Calculated properties

1. (0 1 0)-oriented ZnCdMgTe3 surface [Imm2, orthorhombic], 11.2 Å thick: HISS theoretical energy band gap 2.9 eV
2. Ni3Fe4 [R3m, rhombohedral]: PBEsol density of states within about 0.2 eV of the Fermi energy 1.127 states/eV per atom, near-EF spin polarization -23.61 %, largest atomic spin magnetic moment 2.477 Bohr magnetons
3. RuPtNi2Al2, (110) film, about 8 Å thick: optPBE-vdW workfunction 5.0 eV
4. KAgF6 [R-3m]: LDA formation energy per atom -1.6 eV/atom
5. Cu2KRbH4 [F-43m, cubic]: AM05 (remark: doubtful: the cell's symmetry or starting geometry may have kept it from a lower structure) theoretical energy band gap 2.2 eV
6. manganese distannide [I4/mcm, tetragonal], substitutional beryllium impurity at the tin site (BeSn), 1 of 16 replaced: PBEsol (remark: doubtful) substitutional energy 1.3 eV
7. Al3Ru4B2 [P4/mmm, tetragonal]: rev-vdW-DF2 density of states within about 0.4 eV of the Fermi energy 0.281 states/eV per atom
8. ZnAu5Pd2 [Pbam, orthorhombic], neutral zinc monovacancy (VZn), 32-atom simulation cell: r2SCAN average outward relaxation of the first-neighbor shell around the defect -0.010 Å, largest host-atom relaxation distance 0.078 Å